Computed values

a Si dangling bond (backed by three O) near the interface of SiO2 on Si(001) under 1.5% biaxial compression (3.6 Å into the amorphous SiO2 from interface 2, total charge 0, reaction: Si• + H2 → Si-H + H) was studied in HSE06 + transition-state theory with a kT/h prefactor (remark: one path at one site in one model; an end point may not be fully relaxed; this method missed its lab check), where its common logarithm of the forward rate coefficient in s⁻¹, with zero-point correction, at 125 °C equals 8.6 and its common logarithm of the forward rate coefficient in s⁻¹, with zero-point correction, at 400 °C equals 10.6.

Within BEEF-vdW on rev-vdW-DF2 geometries, an ordered monolayer of the thiol C10H5F17S (R-SH → RS* + ½ H2, R = 1H,1H,2H,2H-perfluorodecyl) on (111) face of bare rhodium (2.68 molecules per square nanometre, with 1 in the computational cell) (remark: this kind of calculation missed its lab check; such changes were mostly too negative) is found to have a WF shift vs. uncoated substrate of -0.08 eV.

Within transition-state theory on r2SCAN+rVV10, the etch step (*N)2(*NH)SiF + H2O(g) → (*N)2SiF(OH)···*NH2 (H2O adding across the Si-N back bond (to *NH)) on amorphous Si3N4 with NH2 and NH surface densities of 4.3 and 4.3 nm⁻² (Si with F at 1.61 Å and N at 1.70, 1.78 and 1.82 Å in the initial state, 1.16 nm² per cell) (remark: this method missed its lab check on barriers; its edge-sharing tetrahedra may be unusually reactive; one patch of a glass that a learned potential made; one site of one small amorphous model; the surface is metastable, as it has a lower form) is found to have a decadic logarithm of the barrier-crossing frequency per vacant site in s⁻¹ from the gas at 1 Torr and 250 °C of -13.0, a decadic logarithm of the barrier-crossing frequency per vacant site in s⁻¹ from the gas at 1 Torr and 600 °C of -7.0, a log10 of the rate constant in s⁻¹ for reaction from the adsorbed state at 25 °C of -24.0, a log10 of the rate constant in s⁻¹ for reaction from the adsorbed state at 250 °C of -8.4 and a log10 of the rate constant in s⁻¹ for reaction from the adsorbed state at 600 °C of -0.1.

Within RPBE, diffusion of Ti along the coincidence interface between Cu(111) and N-terminated TiN(111) (lattices matched 4:3 by surface cells, in-plane rotation 30°, TiN lattice strained to fit by -2.4% and -2.4%) (remark: the same calculation in r2SCAN missed its lab check; an idealized interface) is found to have a Q ∥ [-101] (incl. any defect formation) of 1.89 eV, a Q ∥ [1-21] (incl. any defect formation) of 1.89 eV, a change in diffusion activation energy from bulk to boundary (direction of lowest activation energy) of 0.27 eV and a Q_gb − Q_v + E_seg (minimum over directions, E_seg < 0 for segregation) of -2.58 eV.

Within HSE, the germanium–carbon complex (Ge_Ga–C_O) in β-gallium sesquioxide (most favourable atomic arrangement for each defect charge) (remark: not checked against measurements) is found to have a transition level ε(+/0) measured from the VBM of 3.08 eV, a pressure dependence of the (+1/0) level above E_V, d(E_T − E_V)/dP of -3 meV/GPa and a pressure coefficient of the energy separation from the (+1/0) level up to the CBM of 49 meV/GPa.

Within HSE06 on r2SCAN geometries, a Ga atom (bonded to 4 O; 2.23 Å from the defect) at interstitial H (charge -1; as H on metal; nearest metals Ga at 1.5 Å, Ga at 2.2 Å, Ga at 2.6 Å, Ga at 3.2 Å and Ga at 3.3 Å) in amorphous In-Ga mixed oxide with a molar In-to-Ga ratio of 1:5 (remark: such values missed their lab check; a learned potential made the glass; usually not the lowest form at this charge) is found to have a ⁷¹Ga QCC (C_Q) of -17.4 MHz.

Within r²SCAN, Ag on Ru's site in amorphous Ru50Zr50 (mean over sites) (remark: a learned potential made the glass) is found to have a Bader charge of Ag of -1.01 e, a volume enclosed by the zero-flux surfaces around Ag of 21.0 Å3, a magnetic moment per Ag atom of 0 μB and a nearest-neighbour distance from Ag of 2.77 Å.

Within DD-PBE0 on r2SCAN geometries, iron interstitial in amorphous Al2O3 (ground-state site in each structural model, averaged over models) (remark: not checked against measurements; a learned potential made the glass) is found to have a transition level ε(3+/2+) measured from the VBM of 2.23 eV, a transition level ε(2+/+) measured from the VBM of 5.58 eV and a transition level ε(+/-) measured from the VBM of 5.78 eV.

InGaZnO4 (R3m) with Mn on 11.1% of the Ga sites (1.4×10²¹ cm⁻³) (crystal with Ga and Zn in separate layers, periodic array of neutral dopants, at the undoped r2SCAN lattice, site symmetry m) was studied in r²SCAN (remark: not checked against measurements), where its total magnetization per dopant atom equals 4 μB.

SiHCl3 adsorbate on 4H-SiC(0001) with a complete Si–H termination layer (1.02 intact molecules per nm²) was studied in r2SCAN+rVV10 (remark: not checked against measurements), where its E_ad (negative values indicate attraction to the surface) equals -0.27 eV.

indium substituting for hafnium near the interface of amorphous HfO2 on amorphous InGa3Zn2O8 (layer: amorphous HfO2, distance from interface 1: 1.8 Å, bonded atoms: 6 O) was studied in HSE (remark: one site in one model; shallow levels aren't counted), where its q(E_F = E_VBM), a-InGa3Zn2O8 equals 1 e and its stable charge state at the CBM of amorphous InGa3Zn2O8 equals -1 e.

Within transition-state theory on HSE06-D3(BJ)//r2SCAN+rVV10, the etch step (*O)SiF3 + FNO(g) → *ONO + SiF4(g) (FNO breaking the last Si-O back bond; once the site has reacted with 1 HF) on hydroxylated (0001) surface of α-quartz SiO2 with 9.7 geminal Si-OH groups per nm² (1.44 nm² surface cell) (remark: r2SCAN+rVV10 missed its lab check on barriers; a lower path may exist) is found to have a decadic logarithm of the barrier-crossing frequency per vacant site in s⁻¹ from the gas at 1 Torr and 25 °C of -17.0, a decadic logarithm of the barrier-crossing frequency per vacant site in s⁻¹ from the gas at 1 Torr and 250 °C of -9.5 and a decadic logarithm of the barrier-crossing frequency per vacant site in s⁻¹ from the gas at 1 Torr and 600 °C of -5.4.